## H/Si(100)-(2×1) (1 H per dimer atom) vs a-SiO₂ (OH density 4.1 nm⁻²), initial uptake of TiI4 with no inhibitor, precursor pressure at the surface 10 Pa
transition-state theory on optB88-vdW//r²SCAN+rVV10 (no better than guessing on published processes) results
remark: r2SCAN+rVV10 missed its lab check on sticking probabilities; first steps on ideal surfaces, not a film's selectivity; one patch of a glass that a learned potential made; the limits are for a further step that takes 1 s or no time; the slab has a lower form; this approach missed its lab check on selectivity; uptake on SiO2 may be too low
lower bound of the common logarithm of the H-terminated Si to SiO₂ uptake-rate ratio at T = 250 °C: -15.0
lower bound of the common logarithm of the H-terminated Si to SiO₂ uptake-rate ratio at T = 400 °C: -11.5
lower bound of the common logarithm of the H-terminated Si to SiO₂ uptake-rate ratio at T = 550 °C: -9.2
upper bound on log10 of the ratio of the uptake rate on H-terminated Si to that on SiO₂ at 250 °C: -9.1
upper bound on log10 of the ratio of the uptake rate on H-terminated Si to that on SiO₂ at 400 °C: -6.9
upper bound on log10 of the ratio of the uptake rate on H-terminated Si to that on SiO₂ at 550 °C: -5.5